DFT results

## ordered Cs0.5Li0.5Cl in #129
PBEsol results
share of the other modes' expansion at 300 K that stiffening modes cancel, by PBEsol: 2 %
adiabatic warming under pressure at 300 K by PBEsol: 29.1 K/GPa

## Al2CO in Pna21
PBEsol results
share of the other modes' expansion at 300 K that stiffening modes cancel, by PBEsol: 10 %